First-principles data

formula	space group	case	theory	remark	result
LiTiCu₄	#216	at the lattice parameters of LiZrCu₄	PET-OMAD-S (machine-learned potential)	without LO-TO splitting	top zone-centre optical mode 333 cm-1
ordered MgTe₀.₅S₀.₅	#8	-	r2SCAN meta-GGA	-	formation enthalpy -1.3 eV/atom
IrAsTe	#29	-	GGA-PBEsol	without LO-TO splitting	top zone-centre optical mode 257 cm-1
Ca₂LaTaO₆	#148	-0.8% (0001) biaxial strain	GGA-PBEsol	-	calculated VBM–CBM gap 3.9 eV
MgNiP	#187	-	HSE06 hybrid DFT	-	density of states N(E) averaged over approximately EF ± 0.2 eV 0.310 states/eV per atom; mean Fermi velocity ⟨vF⟩ 8.855 10⁵ m/s
KBiSSe	#160	-	GGA-PBEsol	doubtful	mh* (harmonic average over directions) 1.574 mₑ
CaTi₂O₅	#5	-	MACE-MPA-0 (machine-learned potential)	without LO-TO splitting	top zone-centre optical mode 818 cm-1
Fe₂Pt₃	#139	-	EAM (force field)	-	lowest zone-center optical phonon frequency (negative if imaginary) 68.64 cm-1
BaLaSi₂Ge₂	#164	-	GGA-PBEsol	-	V/N 24 Å³/atom
BaRhSi3	I4mm	-	GGA-PBEsol	-	room-temperature resistivity 23 μΩ cm
NaLi5Cl3Br3	P1	-	WC	doubtful: it includes the strain energy of another functional's geometry	E_mix (ref. Li₂ClBr and Na₂ClBr, both P4̄m2) 4.418 meV atom⁻¹
ZrTiGe	I4/mmm	-	PET-OMat-S (machine-learned potential)	-	Hill shear modulus 59.43 GPa; modulus of elasticity (Hill average) 153.3 GPa; ΔE (vs. P6̄2m phase) 0.38 meV atom⁻¹; νH 0.290